First-principles data

When a beryllium-on-silicon antisite in BeNa2O4Si (space group P21/c, monoclinic) is calculated with r2SCAN with HSE06 band edges (remark: further charges may be stable), the PL band width W(300 K) for hole capture by the -2 state is 0.69 eV.
We ran r2SCAN with HSE06 band edges on fluorine substituting for oxygen in MgO6Pt3 (space group Cmmm, orthorhombic) (Wyckoff position 4j (0, 0.15, 0.5), chemical potentials set by the decomposition products) (remark: further charges may be stable) and found that its E_f(q = +1, E_F = E_VBM) is 1.71 eV, its E_f(q = 0, E_F = E_VBM) is 2.31 eV and its E_f(q = -1, E_F = E_VBM) is 2.87 eV.
When cerium substituting for strontium in tetragonal O3SrTi (space group I4/mcm, tetragonal) is calculated with r2SCAN with HSE06 band edges (remark: further charges may be stable; By its imaginary polar vibration the perfect crystal would distort at 0 K, and these numbers are for the undistorted form), the (2+/+) double donor level above the valence band is 1.98 eV and the (2+/+) double donor level below the conduction band is 1.41 eV.
When a complex of scandium substituting for hafnium and yttrium substituting for hafnium in ferroelectric orthorhombic HfO2 is calculated with r2SCAN (remark: the host may rearrange around Sc_Hf–Y_Hf(0)), the pairing energy for (Sc_Hf–Y_Hf)× formed from Sc_Hf× + Y_Hf× (energy cost of separating the pair) is 0.20 eV.